Simulation summary

GaCuBTe4 (I-4, #82), -3% uniaxial strain along [001] | AM05 | calculated VBM–CBM gap 0.0 eV
Cd2MgSe3 (P3m1) | r2SCANh | calculated VBM–CBM gap 2.1 eV
ScIn3N4 (Pm-3m), -1.2% uniaxial strain along [111] | PBE0 | calculated VBM–CBM gap 1.7 eV
naumannite (Ag2Se), +1.5% biaxial strain in the (001) plane, other dimensions held | DFT (LDA) (remark: doubtful: it relaxed to a cell whose proportions differ from the given one's by over 8%) | calculated VBM–CBM gap 0.0 eV [experimental value: unstrained Ag2Se (P212121): band gap 0.08 eV (293 K)]